First-principles data

Be₂(BO₃)F (R-3c, #167) was studied in DD-r2SCANH, where its calculated band gap equals 11.00 eV.
Within r2SCAN, KFe2Se3 (Cmcm) is found to have a theoretical density of 4.12 g/cm³, a decomposition energy ΔEd (compound minus competing phases) of -25 meV/atom and an energy of cohesion of 3.74 eV/atom.
Within r2SCAN, PbSiAs₂ (I-42d, #122) is found to have an average volume per atom of 25.2 Å³/atom.
TcOF₂ (Cc, #9) was studied in a study of an altermagnet's splitting in HSE06 (with r2SCAN's k-mesh correction) (remark: from a coarse k-mesh), where its mean altermagnetic spin-splitting energy calculated with the HSE06 hybrid functional equals 0.026 eV.